DFT results

crystal & space group & case & functional & remark & density of states within about 0.4 eV of the Fermi energy [states/eV per atom] \\
\hline
InCu$_{4}$Pd$_{7}$ & P$\bar{1}$ & V$_\text{Pd}^{×}$ center (site 2 of 4), 24-atom cell & r2SCAN meta-GGA & doubtful: the average over energy may be far from the value at the Fermi level itself, and can even change the other way & 0.497 \\